DFT results

According to harmonic transition-state theory on RPBE//rev-vdW-DF2, the reaction Mo(C6H6)2* → Mo(cyclo[CCHCHCHCHCH])(C6H6)* + H* on Si-terminated tetragonal MoSi2(112) precovered with 1.2 C6H6 per nm² (cell cross-section 1.65 nm^2) (remark: an adsorbed state may be short-lived; may be too fast, as any rise to the separated fragments isn't counted; the reactant is unbound in this method, so this means little) has a log10 of the forward rate constant in s⁻¹ (200 °C) of 0.0, a log10 of the forward rate constant in s⁻¹ (300 °C) of 2.1 and a log10 of the forward rate constant in s⁻¹ (400 °C) of 3.6. At the harmonic transition-state theory on rev-vdW-DF2 level, CH2* dissociating to CH* + H* on Al/Cu-terminated θ-CuAl2(101) (remark: this method missed its lab check on barriers) shows a log10 of the forward rate constant in s⁻¹ (200 °C) of 1.8, a log10 of the forward rate constant in s⁻¹ (300 °C) of 3.7, a log10 of the forward rate constant in s⁻¹ (400 °C) of 5.1 and a log10 of the backward rate constant in s⁻¹ (300 °C, per site at unit coverages) of 5.8. According to harmonic transition-state theory on optB88-vdW//rev-vdW-DF2, the reaction Ti(CH3CH(CH3)O)* + H* → Ti* + CH3CH(CH3)OH* on Si/Ti-terminated Ti5Si3(0001) (remark: the same calculation in rev-vdW-DF2 missed its lab check on barriers; the program warned about an electronic state; the saddle is only one stage's, and another may be higher; DFT didn't follow the whole path) has a log10 of the forward rate constant in s⁻¹ (200 °C, per site at unit coverages) of -14.1, a log10 of the forward rate constant in s⁻¹ (300 °C, per site at unit coverages) of -9.0, a log10 of the forward rate constant in s⁻¹ (400 °C, per site at unit coverages) of -5.6 and a log10 of the backward rate constant in s⁻¹ (300 °C, per site at unit coverages) of 13.1. According to harmonic transition-state theory on optB88-vdW//rev-vdW-DF2, the reaction MoF5* → MoF4* + F* on Si-terminated Mo3Si(110) precovered with 8.9 Si per nm² (1.35 nm² cell) (remark: the same calculation in rev-vdW-DF2 missed its lab check on clean surfaces' barriers; may be too fast, as any rise to the separated fragments isn't counted) has a log10 of the forward rate constant in s⁻¹ (200 °C) of 10.8, a log10 of the forward rate constant in s⁻¹ (300 °C) of 11.2, a log10 of the forward rate constant in s⁻¹ (400 °C) of 11.5 and a log10 of the reaction probability per collision from the gas (300 °C) of 0.0. According to harmonic transition-state theory on optB88-vdW//rev-vdW-DF2, the reaction CCCHCHCO* → CHCHCC* + CO* on Ir(100) (remark: the same calculation in rev-vdW-DF2 missed its lab check on barriers) has a log10 of the forward rate constant in s⁻¹ (200 °C) of 9.4, a log10 of the forward rate constant in s⁻¹ (300 °C) of 10.1, a log10 of the forward rate constant in s⁻¹ (400 °C) of 10.6 and a log10 of the backward rate constant in s⁻¹ (300 °C, per site at unit coverages) of 1.3. According to harmonic transition-state theory on RPBE//rev-vdW-DF2, elimination of one CH3CH(CH2)CH3 ligand from surface-bound Al(CH3CH(CH2)CH3)2(cyclopentadienyl), leaving Al(CH3CH(CH2)CH3)(cyclopentadienyl)* and CH3CH(CH2)CH3* on the Al-terminated (100) face of NiAl (remark: a bond is so stretched that an adsorbate may be little more than its pieces; an adsorbate's ring lies on the surface, and has nearly left its metal) has a log10 of the forward rate constant in s⁻¹ (200 °C) of 2.7, a log10 of the forward rate constant in s⁻¹ (300 °C) of 4.4 and a log10 of the forward rate constant in s⁻¹ (400 °C) of 5.5. At the harmonic transition-state theory on RPBE//rev-vdW-DF2 level, the reaction Ru(C2H5)Cp(CO)2* + H* → Ru(C2H5)(CO)2* + CpH* on Ru(10-11) (remark: the saddle is only one stage's, and another may be higher; DFT didn't follow the whole path) shows a log10 of the forward rate constant in s⁻¹ (200 °C, per site at unit coverages) of 4.3, a log10 of the forward rate constant in s⁻¹ (300 °C, per site at unit coverages) of 5.9, a log10 of the forward rate constant in s⁻¹ (400 °C, per site at unit coverages) of 7.1 and a log10 of the backward rate constant in s⁻¹ (300 °C, per site at unit coverages) of -1.4. According to harmonic transition-state theory on r2SCAN+rVV10//rev-vdW-DF2, the reaction Rh(MeCp)* + H* → Rh* + MeCpH* on Rh(100) (MeCpH: 1-methylcyclopentadiene) (remark: the same calculation in rev-vdW-DF2 missed its lab check on barriers; a ligand is bound by another atom than usual; an adsorbate's ring lies on the surface, and has nearly left its metal; the saddle is only one stage's, and another may be higher; the barrier may be far too high, as the path may not begin at the reactant's lowest pose; DFT didn't follow the whole path) has a log10 of the forward rate constant in s⁻¹ (200 °C, per site at unit coverages) of -3.8, a log10 of the forward rate constant in s⁻¹ (300 °C, per site at unit coverages) of -0.9 and a log10 of the forward rate constant in s⁻¹ (400 °C, per site at unit coverages) of 1.2. At the harmonic transition-state theory on r2SCAN+rVV10//rev-vdW-DF2 level, the reaction Si2H6* → 2 SiH3* on Si-terminated CoSi2(111) precovered with 0.7 iPr-dad per nm² (1.49 nm² cell, iPr-dad: 1,4-diisopropyl-1,4-diazabutadiene) (remark: the same calculation in rev-vdW-DF2 missed its lab check on clean surfaces' barriers) shows a log10 of the forward rate constant in s⁻¹ (200 °C) of 3.6, a log10 of the forward rate constant in s⁻¹ (300 °C) of 5.0, a log10 of the forward rate constant in s⁻¹ (400 °C) of 6.0, a log10 of the backward rate constant in s⁻¹ (300 °C, per site at unit coverages) of -10.7 and a log10 of the reaction probability per collision from the gas (300 °C, if the layer doesn't block it) of -6.6. At the harmonic transition-state theory on RPBE//rev-vdW-DF2 level, the reaction NiCp(NO)* + H* → Ni(NO)* + CpH* on Ni(111) (remark: the path's real top is probably higher; only an estimate, as no saddle converged) shows a log10 of the forward rate constant in s⁻¹ (200 °C, per site at unit coverages) of -6.0, a log10 of the forward rate constant in s⁻¹ (300 °C, per site at unit coverages) of -2.8 and a log10 of the forward rate constant in s⁻¹ (400 °C, per site at unit coverages) of -0.6. At the harmonic transition-state theory on optB88-vdW//rev-vdW-DF2 level, the reaction ZrCpCl2* + AlH3Cl* → ZrHCpCl2* + AlH2Cl* on Al-terminated D023-ZrAl3(110) (remark: the same calculation in rev-vdW-DF2 missed its lab check on barriers) shows a log10 of the forward rate constant in s⁻¹ (200 °C, per site at unit coverages) of 2.7, a log10 of the forward rate constant in s⁻¹ (300 °C, per site at unit coverages) of 4.6, a log10 of the forward rate constant in s⁻¹ (400 °C, per site at unit coverages) of 5.9 and a log10 of the backward rate constant in s⁻¹ (300 °C, per site at unit coverages) of 0.3. According to harmonic transition-state theory on rev-vdW-DF2, the reaction SiCl2F2* → SiClF2* + Cl* on Si-terminated Mo5Si3(110) (remark: this method missed its lab check on barriers) has a log10 of the forward rate constant in s⁻¹ (200 °C) of 6.9, a log10 of the forward rate constant in s⁻¹ (300 °C) of 7.8, a log10 of the forward rate constant in s⁻¹ (400 °C) of 8.4, a log10 of the backward rate constant in s⁻¹ (300 °C, per site at unit coverages) of -4.1 and a log10 of the reaction probability per collision from the gas (300 °C) of -5.7. At the harmonic transition-state theory on r2SCAN+rVV10//rev-vdW-DF2 level, the reaction Ni(dmap)2* → Ni(CH3N(CH3)CH2C(CH3)O)(dmap)* + H* on Ni/Si-terminated NiSi(111) precovered with 2.6 N(CH3)2 per nm² (1.54 nm² cell, dmap: 1-dimethylamino-2-propoxide) (remark: the same calculation in rev-vdW-DF2 missed its lab check on clean surfaces' barriers; the layer rearranges into a higher form than its reference, and a lower one may exist; a lower path, on which other bonds change too, may exist; may be too fast, as any rise to the separated fragments isn't counted) shows a log10 of the forward rate constant in s⁻¹ (200 °C) of -6.8, a log10 of the forward rate constant in s⁻¹ (300 °C) of -3.3 and a log10 of the forward rate constant in s⁻¹ (400 °C) of -0.8. At the harmonic transition-state theory on rev-vdW-DF2 level, the reaction SiCl2* → SiCl* + Cl* on Sc/Si-terminated ScSi(010) (axes c < a < b) (remark: this method missed its lab check on barriers; the saddle is mainly another motion than the bond's breaking) shows a log10 of the forward rate constant in s⁻¹ (200 °C) of 12.3, a log10 of the forward rate constant in s⁻¹ (300 °C) of 12.3 and a log10 of the forward rate constant in s⁻¹ (400 °C) of 12.3. At the harmonic transition-state theory on RPBE//rev-vdW-DF2 level, MoF5* + H* → MoF4* + HF* on the Mo/N-terminated β-Mo2N(001) surface (remark: the path's real top is probably higher; only an estimate, as no saddle converged) shows a log10 of the forward rate constant in s⁻¹ (200 °C, per site at unit coverages) of -3.1, a log10 of the forward rate constant in s⁻¹ (300 °C, per site at unit coverages) of -0.1 and a log10 of the forward rate constant in s⁻¹ (400 °C, per site at unit coverages) of 2.0. At the harmonic transition-state theory on RPBE//rev-vdW-DF2 level, hydrogen transfer to the surface (SiH3CH3* → SiH2CH3* + H*) on Si-terminated C54-TiSi2(111) with an initial Ti adatom density of 17.6 nm⁻² (cell cross-section 1.36 nm^2) (remark: the program warned about an electronic state; an adsorbed state may be short-lived; it may split as it lands) shows a log10 of the forward rate constant in s⁻¹ (200 °C) of 13.0, a log10 of the forward rate constant in s⁻¹ (300 °C) of 13.0 and a log10 of the forward rate constant in s⁻¹ (400 °C) of 13.0. At the harmonic transition-state theory on r2SCAN+rVV10//rev-vdW-DF2 level, Al(N(CH3)2)3* → Al(N(CH3)2)2* + N(CH3)2* on the Al-terminated (100) surface of RuAl with 11.2 F/nm² preadsorbed (cell cross-section 1.61 nm^2) (remark: the same calculation in rev-vdW-DF2 missed its lab check on clean surfaces' barriers; the layer rearranges into a higher form than its reference, and a lower one may exist; the barrier may be too high, as the path starts above the reactants' lowest state; the search may have missed a lower arrangement of the layer; may be too fast, as any rise to the separated fragments isn't counted) shows a log10 of the forward rate constant in s⁻¹ (200 °C) of -0.3, a log10 of the forward rate constant in s⁻¹ (300 °C) of 2.4 and a log10 of the forward rate constant in s⁻¹ (400 °C) of 4.4. According to harmonic transition-state theory on optB88-vdW//rev-vdW-DF2, the elementary step (CH3)2NNH2* → CH3N(CH2)NH2* + H* on C6H6-covered Mo(110) with 1.7 preadsorbed C6H6 per nm² (cell cross-section 1.75 nm^2) (remark: the same calculation in rev-vdW-DF2 missed its lab check on clean surfaces' barriers; may be too fast, as any rise to the separated fragments isn't counted) has a log10 of the forward rate constant in s⁻¹ (200 °C) of 9.1, a log10 of the forward rate constant in s⁻¹ (300 °C) of 9.7 and a log10 of the forward rate constant in s⁻¹ (400 °C) of 10.2. According to harmonic transition-state theory on rev-vdW-DF2, dissociation of Al(acac)(CH3)2* into Al(CH3)2* and acac* (acac = acetylacetonate) at Co(0001) (acac: acetylacetonate) (remark: this method missed its lab check on barriers; a lower path, on which other bonds change too, may exist; only an estimate, as no saddle converged; further bonds break past the saddle) has a log10 of the forward rate constant in s⁻¹ (200 °C) of 0.4, a log10 of the forward rate constant in s⁻¹ (300 °C) of 2.5, a log10 of the forward rate constant in s⁻¹ (400 °C) of 4.0, a log10 of the backward rate constant in s⁻¹ (300 °C, per site at unit coverages) of 7.4 and a log10 of the reaction probability per collision from the gas (300 °C) of -6.4. According to harmonic transition-state theory on r2SCAN+rVV10//rev-vdW-DF2, the surface reaction ZrF4* + H* ⟶ ZrF3* + HF* over a ZrSi2(021) slab with Si termination, in the c < a < b axis setting (remark: the same calculation in rev-vdW-DF2 missed its lab check on barriers; the path's real top is probably higher; only an estimate, as no saddle converged) has a log10 of the forward rate constant in s⁻¹ (200 °C, per site at unit coverages) of -8.6, a log10 of the forward rate constant in s⁻¹ (300 °C, per site at unit coverages) of -4.5, a log10 of the forward rate constant in s⁻¹ (400 °C, per site at unit coverages) of -1.6 and a log10 of the backward rate constant in s⁻¹ (300 °C, per site at unit coverages) of 8.4. At the harmonic transition-state theory on rev-vdW-DF2 level, the reaction C2H6* → C2H5* + H* on Al-terminated Ni2Al3(10-11) (remark: this method missed its lab check on barriers) shows a log10 of the forward rate constant in s⁻¹ (200 °C) of 1.4, a log10 of the forward rate constant in s⁻¹ (300 °C) of 3.1, a log10 of the forward rate constant in s⁻¹ (400 °C) of 4.2, a log10 of the backward rate constant in s⁻¹ (300 °C, per site at unit coverages) of -0.2 and a log10 of the reaction probability per collision from the gas (300 °C) of -8.8. According to harmonic transition-state theory on optB88-vdW//rev-vdW-DF2, CH3CHCH2(ads) → CH3CHCH(ads) + H(ads) on Al/Cu-terminated η2-CuAl(001) in the b < c < a axis setting (remark: the same calculation in rev-vdW-DF2 missed its lab check on barriers) has a log10 of the forward rate constant in s⁻¹ (200 °C) of 1.5, a log10 of the forward rate constant in s⁻¹ (300 °C) of 3.6, a log10 of the forward rate constant in s⁻¹ (400 °C) of 5.1, a log10 of the backward rate constant in s⁻¹ (300 °C, per site at unit coverages) of 7.9 and a log10 of the reaction probability per collision from the gas (300 °C) of -2.1. According to harmonic transition-state theory on rev-vdW-DF2, the surface reaction SiF4_ad → SiF3_ad + F_ad on Si-terminated NbSi2(10-12) in the presence of 5.2 coadsorbed Cl per nm² (cell cross-section 1.53 nm^2) (remark: this method missed its lab check on clean surfaces' barriers) has a log10 of the forward rate constant in s⁻¹ (200 °C) of 0.0, a log10 of the forward rate constant in s⁻¹ (300 °C) of 2.1, a log10 of the forward rate constant in s⁻¹ (400 °C) of 3.5, a log10 of the backward rate constant in s⁻¹ (300 °C, per site at unit coverages) of 0.0 and a log10 of the reaction probability per collision from the gas (300 °C, if the layer doesn't block it) of -11.1. According to harmonic transition-state theory on optB88-vdW//rev-vdW-DF2, the reaction Sc(Me-amd)Cp2* → Sc(cyclo[CCHCHCHCH])(Me-amd)(Cp)* + H* on Al/Sc-terminated Al3Sc(111) precovered with 2.0 Me-amd per nm² (2.03 nm² cell, Me-amd: N,N'-dimethylacetamidinate) (remark: the same calculation in rev-vdW-DF2 missed its lab check on clean surfaces' barriers; may be too fast, as any rise to the separated fragments isn't counted) has a log10 of the forward rate constant in s⁻¹ (200 °C) of 0.6, a log10 of the forward rate constant in s⁻¹ (300 °C) of 2.5, a log10 of the forward rate constant in s⁻¹ (400 °C) of 4.0 and a log10 of the reaction probability per collision from the gas (300 °C, if the layer doesn't block it) of -6.9.